Calculated properties

DFT-r2SCAN gives a Mg(Ti) center in Ti2AlC MAX phase (P63/mmc) (sublattice concentration 1/16) an electronic density of states near the Fermi level (within about 0.4 eV) of 0.402 states/eV per atom.
HISS gives the (110) facet of tetragonal Hf2PdAu3 (P4mm) (d_slab = 4.9 Å) (remark: doubtful: it includes the strain energy of another functional's geometry) a surface energy σ of 1.50 J m-2.